{"compound": "Sc2Ag4In3", "space_group": "P-3m1", "method": "r²SCAN", "permittivity at 633 nm (ε1)": -2.2, "permittivity at 633 nm (ε2)": 20}
{"compound": "Sr2CuZn3Sn4", "space_group": "P-4m2", "method": "r²SCAN", "permittivity at 633 nm (ε1)": 6.0, "permittivity at 633 nm (ε2)": 20}
{"compound": "Ta2IrAu", "space_group": "P4/mmm", "method": "r²SCAN", "permittivity at 633 nm (ε1)": -1.4, "permittivity at 633 nm (ε2)": 20}
{"compound": "Sc2RhGa8", "space_group": "P4/mmm", "method": "r²SCAN", "permittivity at 633 nm (ε1)": -2.5, "permittivity at 633 nm (ε2)": 33}